Calculated properties

Within r2SCAN+rVV10, HexSH adsorbed on α-cristobalite SiO2(101) with 4.9 single silanols per nm² (molecularly adsorbed at 0.61 per nm²) is found to have a substrate deformation energy E<sub>def</sub>,sub of 0.07 eV, an E<sub>def</sub>(adsorbate) of 0.02 eV, a ΔE<sub>int</sub> of the deformed adsorbate and slab of -0.91 eV and a nonlocal dispersion contribution to the adsorption energy of -0.39 eV.
HNEt2 adsorbed on Si(100)-(2×1), with one H on each dimer atom (coverage 0.85 per nm², intact) was studied in r2SCAN+rVV10, where its substrate deformation energy E<sub>def</sub>,sub equals 0.01 eV, its E<sub>def</sub>(adsorbate) equals 0.00 eV, its ΔE<sub>int</sub> of the deformed adsorbate and slab equals -0.36 eV and its nonlocal dispersion contribution to the adsorption energy equals -0.27 eV.
OsCp2 adsorbed on hydroxylated α-Al2O3(0001), with 15.3 bridging OH per nm² (molecularly adsorbed at 0.73 per nm²) was studied in r2SCAN+rVV10, where its substrate deformation energy E<sub>def</sub>,sub equals 0.03 eV, its E<sub>def</sub>(adsorbate) equals 0.02 eV, its ΔE<sub>int</sub> of the deformed adsorbate and slab equals -0.90 eV and its nonlocal dispersion contribution to the adsorption energy equals -0.46 eV.
Within r2SCAN+rVV10, AlMe2Cl adsorbed on β-Si3N4(0001) with 6.0 NH2 and 6.0 NH per nm² (molecularly adsorbed at 0.67 per nm²) is found to have a substrate deformation energy E<sub>def</sub>,sub of 0.45 eV, an E<sub>def</sub>(adsorbate) of 0.51 eV, a ΔE<sub>int</sub> of the deformed adsorbate and slab of -2.74 eV and a nonlocal dispersion contribution to the adsorption energy of -0.31 eV.
Within r2SCAN+rVV10, TiCl4 adsorbed on amorphous HfO2 with 6.7 OH per nm² (coverage 0.84 per nm², intact) (remark: one small patch, and a learned potential made the glass; a bond of the surface opens) is found to have a substrate deformation energy E<sub>def</sub>,sub of 4.53 eV, an E<sub>def</sub>(adsorbate) of 2.82 eV, a ΔE<sub>int</sub> of the deformed adsorbate and slab of -9.61 eV, a nonlocal dispersion contribution to the adsorption energy of -0.53 eV, a zero-point energy change upon adsorption (ΔZPE) of 0.03 eV and a highest harmonic ν̃ of the adsorbate of 861 cm⁻¹.
Zr(NMe2)4 adsorbed on bare Ru(0001) (molecularly adsorbed at 0.99 per nm²) was studied in r2SCAN+rVV10, where its substrate deformation energy E<sub>def</sub>,sub equals 0.54 eV, its E<sub>def</sub>(adsorbate) equals 1.14 eV, its ΔE<sub>int</sub> of the deformed adsorbate and slab equals -5.72 eV and its nonlocal dispersion contribution to the adsorption energy equals -1.53 eV.